Computed values

Task: estimate the LDA result for intermetallic CaLaRhNi (Amm2).
Answer: calculated Eg 0.00 eV